Computed values

## SnCoFeV (F$\bar{4}$3m, no. 216), 119Sn Mössbauer spectrum
r²SCAN results
isomer shift (IS) at the Sn site relative to CaSnO$_{3}$ or SnO$_{2}$: 1.16 mm/s
Mössbauer quadrupole splitting of tin: 0.00 mm/s

## SnAg$_{3}$Ba$_{2}$ (Fmmm, no. 69), 119Sn Mössbauer spectrum
r²SCAN results
isomer shift (IS) at the Sn site relative to CaSnO$_{3}$ or SnO$_{2}$: 1.99 mm/s
Mössbauer quadrupole splitting of tin: 0.84 mm/s
V$_{zz}$(Sn): -9.77 ×10²¹ V/m²
Sn-site field-gradient asymmetry parameter: 0.48

## SnAg$_{2}$Sc (Pmmn, no. 59), 119Sn Mössbauer spectrum
r²SCAN results
isomer shift (IS) at the Sn site relative to CaSnO$_{3}$ or SnO$_{2}$: 1.79 mm/s
Mössbauer quadrupole splitting of tin: -1.28 mm/s
V$_{zz}$(Sn): 14.1 ×10²¹ V/m²
Sn-site field-gradient asymmetry parameter: 0.76